DFT results

When the (10-10) surface of AlCu in R-3m (4.8 Å film) is calculated with PBEsol (remark: doubtful: it includes the strain energy of another functional's geometry), the surface energy is 1.42 J/m2.
When monoclinic H1 Ta1 V1 (010) in Cm (8.1 Å film) is calculated with PBEsol, the surface energy is 2.87 J/m2.
We ran r²SCAN on the (100) surface of ThGaSi in I-4m2 (6.2 Å film) and found that its surface energy is 1.26 J/m2.
We ran BLYP+D3(BJ) on the (0001) surface of ilmenite-type MgSnO3 in R-3 (9.5 Å film) (remark: doubtful: it includes the strain energy of another functional's geometry) and found that its surface energy is 1.60 J/m2.
When orthorhombic O4 Ti1 W1 (100) in Pmn2₁ (4.3 Å film) is calculated with PBEsol, the surface energy is 1.61 J/m2.
We ran PBEsol on monoclinic Ge2 Ni1 Ru1 (001) in P2₁/m (12.6 Å film) and found that its surface energy is 1.78 J/m2.
When hexagonal In1 La1 Pd2 (101̄0) in P6₃/mmc (12.0 Å film) is calculated with PBEsol, the surface energy is 1.40 J/m2.
When the (010) surface of HfGe2 in Cmcm (22.1 Å film) is calculated with PBE (remark: doubtful: it includes the strain energy of another functional's geometry), the surface energy is 1.17 J/m2.